{"compound": "β-Si3N4(0001) with 6.0 NH2 and 6.0 NH per nm²", "system": "N atom (in a molecule with no bond to the surface; bonded to 2 C and Si; accepting an H bond from N; one of 2 alike) of intact adsorbed SiH2(NEt2)2, coverage 0.67 per nm²", "method": "PBEsol ΔSCF on r2SCAN+rVV10 geometries", "remark": "not checked against measurements", "N 1s core-level BE shift referenced to N bonded to 2 C and Si in the isolated BDEAS precursor [eV]": -0.86}
{"compound": "SiO2 on the Si3N4 substrate", "system": "N atom (bonded to 3 Si at 1.67 to 1.79 Å; 3.3 Å from the defect's centre; 4.1 Å into the amorphous Si3N4 from the interface) at a Si dangling bond (backed by three N) with B in place of the Si (charge 0; 6.6 Å into the amorphous Si3N4 from the interface) in a stack", "method": "HSE06 ΔSCF", "remark": "atoms' shifts narrowly missed their lab check; one small model of the interface", "N 1s BE shift (reference: mean peak position inside the amorphous Si3N4, defect absent) [eV]": -0.15}